Relaxed structures from a DFT study of interstitial H in amorphous In2O3 (in cells of 150 atoms)

They can include metastable forms and reference structures, such as a clean host or a free molecule. Learned potentials proposed many of the starting structures, and made any amorphous part.

A periodic cell (HIn60O90, charge +1), relaxed in r2SCAN:
151
Lattice="12.4862 0 0 0 12.4862 0 0 0 12.4862" pbc="T T T"
In 11.387 6.646 0.028
O 8.115 3.663 0.251
O 0.405 0.773 0.378
In 12.219 2.878 0.547
O 3.768 3.131 0.544
In 5.902 3.53 0.484
O 4.53 8.196 0.605
In 2.591 1.323 0.747
In 2.372 7.967 0.776
O 2.423 10.264 0.787
In 8.027 8.968 0.865
In 4.546 10.4 0.974
O 8.531 0.809 1.104
O 12.329 5.07 1.079
In 8.207 5.722 1.085
O 6.643 10.677 1.186
O 11.65 10.673 1.202
In 9.935 11.781 1.217
O 4.388 0.083 1.321
O 0.307 8.053 1.337
In 2.376 4.734 1.435
O 9.582 7.497 1.435
In 6.429 0.516 1.559
O 6.136 5.252 1.759
O 1.421 2.936 1.879
In 8.897 2.73 2.024
In 5.15 6.995 2.228
In 0.461 11.963 2.175
O 6.557 2.538 2.299
O 2.891 6.599 2.333
O 11.057 2.727 2.372
O 8.93 10.329 2.43
O 2.167 0.514 2.724
O 9.313 4.85 2.661
O 6.974 8.15 2.764
In 11.749 4.676 3.047
O 10.956 0.054 3.1
O 4.519 10.189 3.108
O 3.531 4.14 3.188
In 9.986 7.408 3.439
In 0.444 8.519 3.438
In 6.848 10.331 3.41
In 3.964 12.213 3.626
O 6.206 12.385 3.578
O 0.831 10.598 3.711
In 5.418 3.586 3.75
In 2.054 2.518 3.879
O 11.891 6.608 3.884
O 8.903 2.189 4.139
In 10.126 10.93 4.153
O 1.08 4.427 4.306
O 4.716 7.117 4.295
O 10.981 9.039 4.299
In 11.038 1.861 4.45
In 2.928 5.811 4.471
O 3.809 1.584 4.585
O 6.723 5.063 4.573
O 2.094 8.059 4.646
In 8.764 4.398 4.698
In 6.803 7.273 4.818
In 3.994 9.101 4.826
O 8.85 6.598 4.911
O 0.597 1.329 5.006
O 10.894 4.057 4.968
In 7.412 0.867 5.087
O 8.284 11.376 5.07
O 6.235 9.363 5.223
O 6.271 2.583 5.374
O 3.299 11.125 5.534
In 1.055 11.512 5.554
O 4.172 4.359 5.796
In 12.356 5.308 5.991
O 11.146 11.309 5.965
O 1.937 6.018 6.385
In 4.636 1.775 6.52
O 8.979 8.797 6.505
In 11.038 9.074 6.51
In 6.199 4.582 6.631
O 10.963 1.785 6.728
O 0.609 9.706 6.672
O 5.917 12.435 6.667
O 8.472 4.518 6.838
In 1.827 8.036 6.844
In 7.483 10.2 6.754
O 6.751 6.807 6.898
O 11.237 6.887 6.948
O 3.839 8.645 6.937
O 8.461 1.261 6.963
In 0.555 1.872 7.148
In 8.959 6.708 7.096
In 10.075 12.405 7.347
O 2.8 2.333 7.425
O 0.528 3.956 7.483
In 2.917 4.496 7.509
In 4.223 10.966 7.491
O 1.252 12.342 7.49
In 9.48 2.968 7.829
O 6.049 2.651 7.978
In 5.211 7.526 8.197
O 5.913 9.867 8.193
O 4.923 5.281 8.265
O 8.54 11.242 8.308
In 7.018 0.725 8.388
In 0.389 10.744 8.627
O 0.969 7.823 8.698
O 11.132 9.489 8.655
O 4.284 0.104 8.821
O 9.413 7.222 9.029
O 2.633 10.25 8.984
H 2.783 9.288 9.083
O 11.116 12.109 9.124
O 10.628 3.978 9.212
In 2.631 1.3 9.297
In 11.456 7.42 9.267
O 0.581 1.778 9.401
O 2.25 4.829 9.453
In 5.901 3.922 9.614
O 8.427 2.069 9.665
In 0.195 3.981 9.697
O 3.816 7.571 9.822
O 7.707 4.882 9.927
O 6.414 7.851 9.948
In 9.782 10.452 9.969
O 4.25 2.506 10.17
In 6.476 10.03 10.224
O 6.88 12.196 10.242
In 1.905 6.813 10.251
O 12.363 5.996 10.589
In 8.189 6.874 10.583
O 0.497 11.123 10.751
In 4.966 0.451 10.918
In 11.888 0.595 10.881
In 9.325 3.851 10.872
In 2.579 10.674 11.143
In 3.16 4.013 11.172
O 8.29 9.551 11.204
O 2.866 0.36 11.295
O 11.026 8.387 11.269
O 4.748 10.693 11.297
In 8.349 0.921 11.399
O 5.211 4.87 11.385
In 5.078 6.986 11.411
O 1.68 8.63 11.37
O 1.163 3.365 11.54
O 9.941 11.962 11.559
O 10.662 2.288 11.678
O 9.602 5.748 11.841
O 6.327 1.542 12.101
O 2.748 5.996 12.155
In 12.432 9.569 12.186
O 7.139 7.2 12.447

A periodic cell (HIn60O90, charge +1), relaxed in HSE06:
151
Lattice="12.4862 0 0 0 12.4862 0 0 0 12.4862" pbc="T T T"
O 8.119 3.648 0.241
O 0.414 0.806 0.385
In 5.925 3.513 0.448
In 12.236 2.907 0.539
O 3.789 3.114 0.538
O 4.544 8.163 0.612
In 2.593 1.311 0.747
In 2.388 7.94 0.774
O 2.475 10.221 0.754
In 8.011 8.949 0.869
In 4.557 10.387 0.981
O 8.523 0.802 1.097
O 12.225 5.063 1.058
In 8.213 5.705 1.075
O 6.639 10.652 1.203
O 11.662 10.729 1.165
In 9.909 11.761 1.21
O 4.392 0.067 1.354
O 0.352 8.085 1.37
In 2.504 4.706 1.464
O 9.547 7.485 1.452
In 6.425 0.513 1.569
O 6.121 5.231 1.768
O 1.442 2.985 1.876
In 8.917 2.718 2.018
In 5.165 6.995 2.244
In 0.4 12.025 2.207
O 6.575 2.534 2.263
O 2.931 6.575 2.345
O 11.074 2.732 2.379
O 8.927 10.324 2.43
O 2.147 0.519 2.696
O 9.269 4.815 2.653
O 6.953 8.154 2.771
In 11.787 4.681 3.041
O 10.916 0.052 3.108
O 4.511 10.191 3.128
O 3.579 4.11 3.231
In 10.007 7.418 3.435
In 0.452 8.541 3.45
In 6.835 10.335 3.413
In 3.947 12.202 3.617
O 6.205 12.385 3.579
In 5.511 3.656 3.674
O 0.803 10.632 3.715
In 2.043 2.513 3.874
O 11.895 6.617 3.859
O 8.902 2.201 4.144
In 10.104 10.931 4.165
O 1.103 4.442 4.297
O 4.725 7.113 4.308
O 10.979 9.048 4.301
In 11.027 1.886 4.449
In 2.948 5.797 4.484
O 3.71 1.505 4.63
O 6.745 5.086 4.592
In 8.788 4.419 4.693
O 2.097 8.083 4.652
In 6.813 7.287 4.829
In 4.007 9.092 4.848
O 8.857 6.619 4.897
O 0.564 1.373 4.989
O 10.91 4.081 4.951
In 7.396 0.878 5.09
O 8.262 11.381 5.074
O 6.253 9.363 5.225
O 6.241 2.589 5.309
O 3.299 11.085 5.561
In 1.062 11.474 5.565
O 4.167 4.348 5.835
In 12.365 5.311 5.988
O 11.104 11.286 5.984
O 1.938 6.02 6.373
In 4.612 1.848 6.473
O 8.989 8.79 6.533
In 11.035 9.079 6.525
In 6.196 4.597 6.623
O 5.873 0.018 6.684
O 10.953 1.79 6.733
O 0.596 9.693 6.695
O 8.487 4.518 6.824
In 1.83 8.035 6.844
In 7.503 10.19 6.758
O 6.762 6.81 6.902
O 11.245 6.892 6.93
O 8.454 1.263 6.965
O 3.844 8.61 6.952
In 0.552 1.873 7.138
In 8.974 6.707 7.089
O 2.796 2.343 7.446
O 1.193 12.339 7.449
In 10.076 12.418 7.356
O 0.523 3.955 7.476
In 2.904 4.504 7.516
In 4.235 11.002 7.495
In 9.475 2.97 7.824
O 6.041 2.692 7.949
In 5.208 7.516 8.206
O 5.918 9.898 8.182
O 4.929 5.3 8.257
O 8.556 11.238 8.295
In 6.994 0.769 8.371
In 0.373 10.771 8.64
O 0.984 7.794 8.692
O 11.133 9.496 8.686
O 4.239 0.089 8.861
O 9.439 7.167 9.029
O 2.613 10.262 8.983
H 2.721 9.3 9.052
O 11.112 12.122 9.138
O 10.627 3.937 9.217
In 2.64 1.336 9.32
In 11.47 7.434 9.273
O 0.595 1.764 9.392
O 2.254 4.827 9.454
In 5.876 3.943 9.598
O 8.422 2.06 9.671
In 0.193 3.973 9.686
O 3.835 7.525 9.85
O 7.694 4.852 9.935
O 6.428 7.859 9.94
In 9.768 10.489 9.961
O 4.258 2.52 10.178
In 6.481 10.038 10.21
O 6.867 12.211 10.197
In 1.91 6.804 10.257
O 12.365 5.983 10.56
In 8.181 6.833 10.554
O 0.505 11.12 10.762
In 4.961 0.43 10.911
In 11.894 0.605 10.896
In 9.327 3.83 10.869
In 2.589 10.664 11.138
In 3.15 4.015 11.176
O 8.285 9.59 11.206
O 2.88 0.359 11.314
O 11.069 8.358 11.302
O 4.765 10.688 11.298
In 8.32 0.902 11.387
O 5.209 4.869 11.389
In 5.106 6.985 11.415
O 1.682 8.609 11.376
O 1.167 3.357 11.513
O 9.92 11.977 11.557
O 10.695 2.302 11.676
O 9.58 5.735 11.825
O 6.315 1.504 12.103
O 2.727 5.963 12.179
In 12.457 9.559 12.21
O 7.152 7.18 12.432
In 11.373 6.617 12.474

A periodic cell (HIn60O90, charge -1), relaxed in r2SCAN:
151
Lattice="12.4862 0 0 0 12.4862 0 0 0 12.4862" pbc="T T T"
In 11.351 6.636 0.003
O 8.168 3.738 0.296
O 0.458 0.768 0.356
O 3.811 3.11 0.499
In 5.958 3.561 0.461
In 2.619 1.314 0.62
In 12.227 2.855 0.555
O 4.431 8.221 0.641
O 2.347 10.713 0.646
O 4.539 0.177 0.771
In 2.271 7.781 0.915
In 8.028 9.022 0.851
In 4.455 10.456 0.928
O 12.212 4.992 1.042
O 8.558 0.819 1.099
In 8.215 5.767 1.118
O 0.103 7.913 1.215
O 6.579 10.694 1.187
O 11.736 10.663 1.237
In 10.072 11.864 1.254
O 9.541 7.517 1.425
In 6.458 0.535 1.504
In 2.523 4.581 1.481
O 6.123 5.243 1.818
O 1.422 2.887 1.895
In 0.897 11.72 1.924
In 8.916 2.749 2.037
In 5.177 7.043 2.22
O 6.595 2.543 2.271
O 8.947 10.362 2.335
O 11.051 2.725 2.383
O 2.985 6.381 2.4
H 2.139 8.91 2.379
O 2.44 0.507 2.638
O 9.339 4.903 2.68
O 6.977 8.188 2.753
In 11.842 4.657 3.048
O 10.844 0.093 3.14
O 4.477 10.244 3.079
O 3.582 3.903 3.247
In 10.072 7.387 3.396
In 0.547 8.548 3.421
In 6.84 10.376 3.378
O 6.127 12.451 3.527
In 5.532 3.667 3.715
O 0.849 10.678 3.717
In 2.098 2.44 3.896
O 11.972 6.612 3.878
In 3.986 12.158 3.873
In 10.119 10.915 4.105
O 8.866 2.265 4.16
O 1.143 4.417 4.328
O 4.758 7.132 4.274
O 11.033 9.043 4.252
In 11.018 1.837 4.423
In 2.934 5.797 4.523
O 6.793 5.075 4.607
In 8.839 4.457 4.718
O 2.113 8.003 4.745
In 6.827 7.325 4.824
In 3.985 9.066 4.817
O 3.587 1.369 4.943
O 8.882 6.666 4.893
O 8.244 11.383 4.93
O 0.571 1.353 4.96
O 10.943 4.08 4.955
In 7.403 0.906 5.082
O 6.203 9.396 5.187
O 6.122 2.552 5.383
In 0.99 11.569 5.543
O 3.28 11 5.601
O 4.181 4.563 5.799
O 11.097 11.318 5.943
In 12.367 5.358 5.993
O 1.894 6.045 6.465
O 8.916 8.882 6.48
In 11.004 9.103 6.472
In 6.207 4.543 6.635
O 0.584 9.714 6.624
O 6.163 12.347 6.615
In 4.64 1.602 6.717
O 10.976 1.808 6.71
In 7.403 10.335 6.717
O 8.501 4.544 6.849
O 8.505 1.296 6.94
O 6.745 6.804 6.893
O 11.19 6.919 6.935
In 1.843 8.085 6.94
O 3.874 8.568 6.952
In 0.563 1.955 7.107
In 8.931 6.778 7.081
O 1.164 12.429 7.426
In 10.098 12.426 7.363
O 2.779 2.453 7.47
O 0.44 4.003 7.509
In 2.958 4.564 7.536
In 4.053 10.798 7.619
In 9.521 2.991 7.831
O 6.119 2.623 7.992
In 5.216 7.493 8.226
O 5.886 9.866 8.202
O 4.976 5.232 8.301
O 8.534 11.276 8.337
In 7.104 0.689 8.402
O 4.31 0.232 8.496
O 11.113 9.504 8.587
In 0.401 10.752 8.598
O 0.916 7.842 8.748
O 2.476 10.405 8.92
O 9.365 7.24 9.026
O 11.116 12.103 9.126
In 2.617 1.271 9.232
In 11.413 7.431 9.24
O 10.628 4.009 9.252
O 0.558 1.799 9.392
O 2.228 4.877 9.468
O 8.518 2.029 9.641
In 5.918 3.863 9.65
In 0.203 3.992 9.71
O 3.833 7.448 9.848
O 7.708 4.839 9.96
O 6.41 7.85 9.964
In 9.835 10.397 10.006
O 4.265 2.495 10.172
In 6.474 10.044 10.209
In 1.889 6.871 10.292
O 6.826 12.217 10.275
O 12.341 6.029 10.601
In 8.151 6.85 10.583
O 0.416 11.073 10.761
In 11.927 0.576 10.862
In 9.339 3.843 10.902
In 2.558 10.62 10.979
O 2.839 0.355 11.117
In 4.97 0.485 11.053
In 3.168 4.036 11.141
O 10.947 8.475 11.174
O 8.262 9.582 11.214
O 4.713 10.621 11.229
In 8.418 0.901 11.387
O 5.216 4.891 11.402
O 1.194 3.338 11.546
In 5.062 7.018 11.455
O 1.75 8.625 11.522
O 9.987 11.94 11.583
O 10.659 2.256 11.696
O 9.571 5.787 11.815
O 6.47 1.69 12.002
O 2.708 5.951 12.213
In 12.408 9.526 12.169
O 7.094 7.211 12.476

A periodic cell (HIn60O90, charge -1), relaxed in HSE06:
151
Lattice="12.4862 0 0 0 12.4862 0 0 0 12.4862" pbc="T T T"
O 8.181 3.729 0.299
O 0.505 0.783 0.353
O 3.829 3.104 0.491
In 5.978 3.566 0.452
In 2.641 1.314 0.626
In 12.254 2.865 0.557
O 4.432 8.196 0.644
O 2.38 10.719 0.639
O 4.558 0.171 0.781
In 2.265 7.753 0.911
In 8.025 9.021 0.85
In 4.467 10.446 0.935
O 12.144 4.977 1.038
O 8.556 0.821 1.102
In 8.226 5.763 1.107
O 0.1 7.907 1.195
O 6.575 10.681 1.209
O 11.759 10.706 1.192
In 10.068 11.863 1.261
O 9.512 7.511 1.446
In 6.463 0.545 1.527
In 2.596 4.566 1.503
O 6.13 5.261 1.788
O 1.447 2.912 1.892
In 0.934 11.701 1.899
In 8.931 2.75 2.041
In 5.181 7.042 2.23
O 6.592 2.553 2.263
O 8.955 10.357 2.317
O 11.064 2.727 2.392
O 3 6.369 2.411
H 2.124 8.896 2.364
O 2.448 0.503 2.631
O 9.303 4.879 2.68
O 6.955 8.197 2.761
In 11.853 4.663 3.046
O 4.465 10.252 3.091
O 10.789 0.093 3.158
O 3.605 3.881 3.268
In 10.069 7.399 3.401
In 0.542 8.542 3.42
In 6.821 10.373 3.382
O 6.119 12.454 3.534
In 5.551 3.653 3.716
O 0.835 10.677 3.701
O 11.961 6.624 3.845
In 2.094 2.439 3.894
In 3.98 12.157 3.885
In 10.093 10.911 4.11
O 8.862 2.273 4.164
O 1.148 4.43 4.317
O 4.755 7.143 4.274
O 11.021 9.05 4.257
In 11.016 1.846 4.415
In 2.933 5.8 4.53
O 6.787 5.067 4.613
In 8.839 4.468 4.714
O 2.111 8.012 4.746
In 6.813 7.327 4.828
In 3.984 9.066 4.829
O 0.56 1.381 4.949
O 3.571 1.358 4.949
O 10.943 4.104 4.944
O 8.864 6.681 4.881
O 8.22 11.374 4.917
In 7.406 0.91 5.094
O 6.202 9.396 5.194
O 6.108 2.543 5.386
In 0.955 11.538 5.531
O 3.281 10.985 5.606
O 4.173 4.594 5.812
O 11.062 11.301 5.949
In 12.363 5.346 6.001
O 1.877 6.042 6.459
O 8.91 8.889 6.515
In 10.99 9.107 6.486
In 6.199 4.543 6.627
O 0.565 9.7 6.635
O 6.195 12.367 6.627
In 4.63 1.596 6.715
O 10.981 1.814 6.707
In 7.396 10.347 6.72
O 8.507 4.543 6.84
O 8.523 1.307 6.946
O 6.743 6.805 6.891
O 11.187 6.924 6.914
In 1.828 8.079 6.933
O 3.859 8.554 6.969
In 0.569 1.945 7.104
In 8.929 6.786 7.069
O 1.099 12.407 7.38
In 10.113 12.441 7.369
O 2.778 2.469 7.473
O 0.432 3.99 7.507
In 2.953 4.572 7.534
In 4.024 10.789 7.627
In 9.53 2.999 7.826
O 6.109 2.627 7.995
In 5.215 7.487 8.23
O 5.872 9.888 8.202
O 4.985 5.234 8.292
O 8.542 11.293 8.329
O 4.256 0.238 8.432
In 7.119 0.713 8.397
O 11.109 9.512 8.612
In 0.393 10.765 8.603
O 0.918 7.816 8.741
O 2.46 10.419 8.934
O 9.384 7.176 9.019
O 11.114 12.115 9.137
In 11.417 7.443 9.248
In 2.648 1.315 9.253
O 10.635 3.968 9.264
O 0.59 1.782 9.386
O 2.239 4.88 9.464
In 5.903 3.875 9.642
O 8.531 2.014 9.656
In 0.211 3.987 9.702
O 3.851 7.418 9.867
O 7.703 4.804 9.987
O 6.427 7.85 9.95
In 9.818 10.442 9.993
O 4.274 2.507 10.187
In 6.468 10.051 10.199
In 1.895 6.874 10.29
O 6.798 12.235 10.252
O 12.351 6.025 10.583
In 8.152 6.809 10.56
O 0.418 11.075 10.765
In 11.941 0.585 10.87
In 9.354 3.825 10.911
In 2.56 10.628 10.985
O 2.874 0.362 11.118
In 4.983 0.483 11.09
In 3.162 4.048 11.147
O 10.96 8.446 11.185
O 8.254 9.64 11.21
O 4.721 10.613 11.238
In 8.399 0.889 11.39
O 5.212 4.896 11.403
O 1.197 3.342 11.524
In 5.093 7.023 11.458
O 1.757 8.624 11.528
O 9.977 11.96 11.588
O 10.705 2.263 11.699
O 9.57 5.777 11.81
O 6.475 1.683 12.02
O 2.68 5.927 12.234
In 12.405 9.514 12.159
In 11.359 6.62 12.467
O 7.122 7.218 12.451

A periodic cell (HIn60O90, charge -1), relaxed in r2SCAN:
151
Lattice="12.4862 0 0 0 12.4862 0 0 0 12.4862" pbc="T T T"
In 11.422 6.626 0.057
O 8.144 3.672 0.286
H 9.359 9.967 0.253
O 0.413 0.792 0.374
In 12.217 2.881 0.546
O 3.766 3.108 0.538
In 5.908 3.539 0.513
In 2.566 1.307 0.644
O 4.521 8.177 0.569
In 2.36 7.95 0.734
O 2.447 10.214 0.662
O 4.473 0.107 0.906
In 8.071 8.941 0.943
In 4.529 10.406 0.871
O 8.547 0.756 1.149
O 12.38 5.068 1.103
In 8.232 5.734 1.091
O 6.627 10.667 1.151
In 9.802 11.568 1.171
O 11.669 10.72 1.271
In 2.353 4.708 1.416
O 0.319 8.082 1.367
O 9.611 7.447 1.52
In 6.429 0.532 1.564
O 6.154 5.272 1.737
O 1.413 2.906 1.887
In 8.915 2.714 2.032
In 5.126 6.988 2.194
In 0.418 12.085 2.217
O 6.526 2.535 2.337
O 2.889 6.583 2.318
O 11.067 2.751 2.372
O 2.297 0.488 2.63
O 9.32 4.834 2.669
O 6.923 8.138 2.729
O 8.808 10.37 2.747
O 10.96 0.103 3.128
In 11.754 4.702 3.059
O 4.463 10.228 3.053
O 3.525 4.111 3.166
In 6.739 10.309 3.332
In 0.476 8.581 3.444
In 10.036 7.472 3.501
O 6.183 12.382 3.587
O 0.907 10.662 3.684
In 5.395 3.602 3.796
In 3.934 12.182 3.757
In 2.085 2.528 3.867
O 11.927 6.639 3.885
O 8.884 2.247 4.147
In 10.154 11.001 4.218
O 1.092 4.449 4.3
O 4.713 7.157 4.256
O 11.037 9.098 4.328
In 11.039 1.899 4.434
In 2.907 5.842 4.457
O 6.73 5.066 4.566
O 2.101 8.08 4.649
O 3.751 1.525 4.715
In 8.775 4.448 4.697
In 6.775 7.292 4.804
In 3.982 9.108 4.811
O 0.608 1.366 4.932
O 8.819 6.668 4.898
O 10.898 4.106 4.969
In 7.413 0.951 5.124
O 6.25 9.419 5.177
O 6.162 2.585 5.431
O 8.552 11.669 5.379
O 3.299 11.077 5.564
In 1.021 11.521 5.556
O 4.168 4.519 5.739
In 12.359 5.376 5.992
O 11.262 11.337 5.988
O 1.929 6.053 6.378
In 11.041 9.096 6.545
In 6.19 4.551 6.631
O 8.946 8.918 6.573
O 6.129 12.41 6.619
In 4.624 1.582 6.668
O 10.972 1.826 6.66
O 0.624 9.701 6.672
In 7.405 10.366 6.729
O 8.468 4.574 6.829
O 6.726 6.823 6.874
O 11.177 6.933 6.85
In 1.847 8.069 6.917
O 3.86 8.59 6.912
O 8.46 1.451 7.018
In 0.558 1.93 7.102
In 8.929 6.786 7.073
In 9.996 12.459 7.195
O 2.785 2.404 7.421
O 1.242 12.437 7.419
O 0.486 3.996 7.474
In 2.936 4.529 7.482
In 4.013 10.808 7.621
In 9.524 3.048 7.822
O 6.038 2.652 8.002
O 5.855 9.875 8.145
In 5.189 7.479 8.204
O 4.944 5.236 8.271
O 8.479 11.4 8.299
In 7.058 0.761 8.43
O 4.291 0.212 8.505
O 0.899 7.583 8.639
In 0.381 10.84 8.604
O 11.166 9.495 8.679
O 2.438 10.36 8.919
O 9.482 7.044 9.009
O 11.099 12.179 9.003
O 10.646 3.993 9.231
In 2.63 1.262 9.25
In 11.454 7.426 9.338
O 0.573 1.789 9.39
O 2.264 4.777 9.445
In 5.964 3.9 9.644
O 8.382 2.174 9.72
In 0.215 3.967 9.705
O 3.814 7.446 9.836
In 9.769 10.589 9.839
O 6.371 7.817 9.925
O 7.686 4.984 9.998
In 6.467 10.044 10.134
O 4.277 2.434 10.198
In 1.899 6.773 10.244
O 6.818 12.243 10.286
O 12.369 5.935 10.635
In 8.24 7.059 10.584
O 8.328 9.408 10.742
O 0.387 11.126 10.782
In 11.857 0.607 10.853
In 9.312 3.933 10.869
In 2.542 10.539 10.978
In 4.948 0.452 11.081
O 2.82 0.289 11.169
In 3.189 3.983 11.153
O 4.725 10.635 11.181
O 11.047 8.319 11.322
O 1.576 8.565 11.346
In 8.367 1.002 11.429
O 5.211 4.839 11.399
In 5.111 6.954 11.399
O 9.936 12.046 11.482
O 1.201 3.33 11.563
O 10.666 2.34 11.673
O 9.606 5.796 11.864
O 6.401 1.625 12.116
O 2.733 5.959 12.162
In 12.387 9.598 12.219
O 7.177 7.256 12.454

A periodic cell (HIn60O90, charge -1), relaxed in HSE06:
151
Lattice="12.4862 0 0 0 12.4862 0 0 0 12.4862" pbc="T T T"
In 11.434 6.591 0.022
H 9.238 9.934 0.184
O 8.157 3.652 0.287
O 0.437 0.806 0.382
In 12.239 2.891 0.541
O 3.771 3.099 0.531
In 5.917 3.539 0.506
O 4.531 8.146 0.574
O 2.487 10.188 0.641
In 2.576 1.294 0.656
In 2.375 7.929 0.728
O 4.484 0.1 0.905
In 4.541 10.398 0.88
In 8.042 8.899 1.028
O 12.348 5.067 1.097
In 8.246 5.717 1.074
In 9.74 11.511 1.113
O 8.542 0.739 1.152
O 6.614 10.656 1.188
O 11.639 10.769 1.23
In 2.41 4.691 1.43
O 0.36 8.117 1.388
In 6.422 0.542 1.586
O 9.577 7.433 1.559
O 6.163 5.284 1.707
O 1.429 2.927 1.89
In 8.937 2.704 2.03
In 5.128 6.976 2.208
In 0.374 12.117 2.229
O 6.516 2.544 2.328
O 2.913 6.561 2.321
O 11.081 2.76 2.369
O 2.284 0.478 2.625
O 9.298 4.813 2.664
O 8.799 10.375 2.744
O 6.89 8.147 2.754
In 11.779 4.703 3.056
O 4.452 10.239 3.074
O 10.975 0.121 3.183
O 3.548 4.09 3.185
In 6.726 10.335 3.356
In 10.05 7.461 3.52
In 0.476 8.589 3.455
O 6.167 12.396 3.595
O 0.872 10.677 3.679
In 5.419 3.606 3.792
In 3.907 12.173 3.774
In 2.088 2.53 3.871
O 11.931 6.643 3.863
O 8.882 2.261 4.145
In 10.144 11.009 4.21
O 1.105 4.464 4.291
O 4.713 7.162 4.262
O 11.026 9.104 4.325
In 11.044 1.922 4.436
In 2.912 5.837 4.464
O 6.73 5.066 4.573
O 2.101 8.088 4.649
O 3.714 1.493 4.743
In 8.779 4.464 4.686
In 6.765 7.299 4.821
In 3.983 9.102 4.824
O 0.605 1.416 4.931
O 8.803 6.684 4.897
O 10.903 4.126 4.955
In 7.415 0.965 5.135
O 6.258 9.426 5.185
O 6.139 2.583 5.428
O 8.53 11.669 5.351
O 3.29 11.048 5.573
In 0.993 11.487 5.556
O 4.165 4.546 5.75
In 12.361 5.371 5.993
O 11.229 11.311 5.997
O 1.92 6.05 6.375
In 6.187 4.547 6.623
O 8.943 8.924 6.614
In 11.031 9.099 6.55
O 6.156 12.445 6.633
In 4.615 1.575 6.674
O 10.986 1.834 6.655
O 0.613 9.684 6.68
In 7.409 10.386 6.731
O 8.478 4.579 6.814
O 11.173 6.939 6.811
O 6.728 6.823 6.879
In 1.837 8.059 6.914
O 3.85 8.571 6.928
O 8.485 1.472 7.018
In 0.575 1.928 7.096
In 8.934 6.796 7.073
In 10.017 12.481 7.193
O 2.785 2.423 7.43
O 1.192 12.42 7.38
O 0.47 3.99 7.471
In 2.939 4.536 7.482
In 3.989 10.797 7.627
In 9.548 3.068 7.797
O 6.037 2.665 8.004
O 5.847 9.903 8.136
In 5.186 7.465 8.211
O 4.955 5.236 8.261
O 8.492 11.44 8.272
O 4.233 0.219 8.439
In 7.079 0.792 8.422
O 0.902 7.57 8.639
In 0.382 10.849 8.613
O 11.177 9.501 8.689
O 2.429 10.374 8.936
O 9.516 6.987 9.009
O 11.108 12.187 9.006
O 10.65 3.949 9.242
In 2.651 1.292 9.269
O 0.598 1.773 9.385
O 2.271 4.774 9.44
In 11.465 7.447 9.354
In 5.962 3.917 9.638
O 8.38 2.173 9.739
In 0.221 3.958 9.693
In 9.765 10.623 9.798
O 3.828 7.404 9.853
O 6.369 7.818 9.921
O 7.679 4.982 10.025
In 6.466 10.053 10.114
O 4.287 2.435 10.21
In 1.903 6.768 10.244
O 6.793 12.264 10.259
O 12.375 5.928 10.611
In 8.249 7.07 10.563
O 8.34 9.408 10.621
O 0.389 11.125 10.796
In 11.862 0.61 10.86
In 9.312 3.924 10.864
In 2.551 10.54 10.987
In 4.955 0.448 11.113
O 2.843 0.29 11.171
In 3.184 3.983 11.153
O 4.743 10.63 11.187
In 8.343 0.999 11.429
O 5.204 4.835 11.399
In 5.14 6.948 11.403
O 11.085 8.299 11.352
O 1.585 8.553 11.353
O 1.201 3.33 11.542
O 9.903 12.051 11.461
O 10.703 2.339 11.672
O 9.608 5.787 11.859
O 6.401 1.615 12.136
O 2.708 5.935 12.177
In 12.408 9.594 12.239
O 7.205 7.259 12.438
